DFT results

Within vdW-DF-cx, In2GaAlO6 (R3) (remark: doubtful: it includes the strain energy of another functional's geometry) is found to have a ΔE_mix vs. R3 Ga3AlO6 and R3 In3AlO6 of 0.142 meV per atom.